Calculated properties

At the HISS level, V_O–F complex near the a-SiO₂/a-InGaZnO₄ interface (0.1 Å into the a-SiO₂ from interface 2) (remark: one site in one model; a metastable level in HSE06; the glass itself may hold the carrier; the same calculation in HSE06 missed its lab check) shows a transition level above valence band of amorphous InGaZnO4 (0/-1) of 2.81 eV.
At the DFT-HSE06 level, an O vacancy with added F near the interface of SiO₂ on relaxed Si₀.₂₅Ge₀.₇₅(001) (0.0 Å into the a-SiO₂ from interface 1) (remark: one site in one model; its depth differs with its charge; not checked against measurements) shows a binding energy (positive if bound) relative to interstitial F 8.6 Å into the Si0.25Ge0.75 (Fermi level at mid-gap of Si0.25Ge0.75) of 1.04 eV and a binding energy (positive if bound) relative to interstitial F 8.6 Å into the Si0.25Ge0.75 (Fermi level at the CBM of Si0.25Ge0.75) of 1.04 eV.
At the r2SCAN on r2SCAN+rVV10 geometries level, a substrate-free film of 6 cation layers cut parallel to (101̄0) from a wurtzite-type AlN crystal (P63mc) (1 Lu (on Al) per 92 Å² 3×2 cell, clean faces, dopants in the first cation layer) (remark: the same calculation in r2SCAN+rVV10 missed its lab check) shows a segregation energy from the film's middle (negative if favorable) of -1.630 eV per Lu.
According to B2GP-PLYP-D3(BJ)//ωB97X-D3(BJ), the gas-phase dissociative electron attachment e⁻ + Hf(OMe)4(thf) → Hf(OMe)3(thf)⁻ (as loosely held pieces) + OCH3 (thf: tetrahydrofuran) (remark: not checked against measurements) has a thermochemical threshold energy at 0 K of 5.12 eV.
At the rev-vdW-DF2 level, the reaction Si2H6* → SiH3SiH2* + H* on Ni/Si-terminated NiSi(111) precovered with 1.9 dmap per nm² (1.54 nm² cell, dmap: 1-dimethylamino-2-propoxide) (remark: this method missed its lab check on clean surfaces' barriers; the layer has a lower arrangement that the search missed; the surface itself rearranges; the clean surface's cell may differ in width; the clean surface's value is doubtful) shows an energy of the transition state less that on the clean surface, both relative to the gas of 0.06 eV.
At the DFT-PBEsol level, transport of a substitutional Cl atom with an accompanying vacancy on the Al sublattice along the Σ3 (111)[11̄0] symmetric tilt grain boundary of CsCl-prototype RhAl (remark: not checked against measurements) shows a segregation energy from the same defect in bulk RhAl (negative if bound) of -1.75 eV.
At the rev-vdW-DF2 level, the reaction W((CH3)3CN)2(N(CH3)2)2(g) + 12 H2O(g) → W(s) + 12 CO(g) + 27 H2(g) + 2 N2(g) (remark: this method missed its lab check, putting depositions too far uphill) shows an electronic reaction energy of 26.29 eV, a reaction free energy with each gas at 1 bar (200 °C) of 3.03 eV, a reaction free energy with each gas at 1 bar (300 °C) of -0.59 eV and a reaction free energy with each gas at 1 bar (400 °C) of -4.26 eV.
According to r2SCAN+rVV10, Hf₀.₅Zr₀.₅O₂ with the tetragonal P42/nmc structure (film constrained in plane to the (011) net of the polar phase, biaxially strained by -2%, own lowest-energy orientation, alloy modeled by one Hf₁₆Zr₁₆O₆₄ SQS) (remark: this method missed its lab check) has an energy relative to the polar Pca21 film of 38.8 meV per formula unit.
At the DD-PBE0 on HSE06 geometries level, As on N's site next to Mn on Ga's site in wurtzite GaN (P63mc) (charge +2, spin 1, about C3v symmetry, nucleus: Mn with 3 N at 1.80 to 1.81 Å and 1 As at 2.23 Å, part of the defect and with the most spin) shows a net spin on the atom (in its Voronoi cell) of 2.281 electrons.
According to DFT-PBEsol, the band of the O-H stretch of weakly hydrogen-bonded OH bonded to Si (the lower in wavenumber of 2 such; one mode per cell) at the reacting site before the step O-SiMe3* + SiCl4 → O-SiCl3* + SiMe3Cl (earlier: SiMe3(NMe2) binds at O-H and loses NMe2 as HNMe2) on OH-terminated α-cristobalite SiO₂(101) with 4.9 single Si-OH groups per nm² (slab model with a cell area of 1.6 nm²) (remark: such values missed their lab check in r2SCAN+rVV10) has a harmonic wavenumber of 3506 cm-1.
At the r2SCAN on r2SCAN+rVV10 geometries level, a surface Ir atom (bonded to 9 Ir, and to C of the adsorbate; 0.1 Å above the adsorbate-free surface's top heavy atom; one of 2 alike) beside intact adsorbed CoCp2 on uncovered (111) face of iridium (0.98 nm⁻² coverage) (remark: partly dissociated, with a bond stretched by over 18%; may be in another magnetic state) shows a Bader charge of Ir (ground state) of 0.04 e, a Bader charge of Ir (with the core hole, counting its charge) of -0.13 e and a range of the initial-state Ir 4f7/2 shifts over the like atoms (highest less lowest) of 0.07 eV.
According to r2SCAN+rVV10, AlN:Ca,Sn (4.17 and 4.17 cat%, respectively), layered hexagonal structure with the layers fixed flat (no applied stress, one SQS realization with cell contents Al₄₄Ca₂Sn₂N₄₈) has an effective coordination number of N of 4.5 and a mean bond length of N of 1.961 Å.
At the HSE06 on r2SCAN geometries level, an O atom (bonded to 1 In and 3 Zn at 1.94 to 2.07 Å) in amorphous In-Zn oxide (In:Zn = 1:2) (defect-free, quenched sample 6) (remark: such values missed their lab check; a learned potential made the glass) shows a quadrupole coupling C_Q of ¹⁷O of -2.81 MHz.
At the r2SCAN+rVV10 level, a Ge dangling bond (backed by three Ge) near the interface of GeO2 on Ge(001) (1.5 Å into the Ge from interface 2, total charge 0, reaction: Ge• + HCl → Ge-Cl + H) (remark: one path at one site in one model; the released atom ends up bonded, not free; an end point may not be fully relaxed; not checked against measurements) shows an energy of the final state relative to the neutral dangling bond alone and HCl in the gas of 0.79 eV.
According to HSE06 on r2SCAN geometries, an O atom (bonded to 1 Ga and 3 Zn; 3.22 Å from the defect) at an O vacancy (charge +2; the missing O was bonded to 1 Ga and 3 Zn; nearest metals Zn at 1.7 Å, Ga at 2.3 Å, Ga at 2.6 Å, Zn at 2.8 Å and Zn at 2.8 Å) in In-Ga-Zn oxide (amorphous, 1:3:6 metal atomic ratio) (remark: such values missed their lab check; a learned potential made the glass; includes a lasting rearrangement of the glass; the sign means little, as η is near 1) has a quadrupole coupling C_Q of ¹⁷O of 3.99 MHz.
According to optB88-vdW on rev-vdW-DF2 geometries, an ordered monolayer of the alcohol C8H18O (R-OH → RO* + H*, R = octyl, H* on a surface anion) on clean hexagonal La₂O₃(0001) (4.99 molecules/nm², 2 per cell) (remark: not checked against measurements; includes a rearrangement of the surface) has a reaction energy per molecule (from the uncoated surface and the gas, negative if favourable) of -1.98 eV.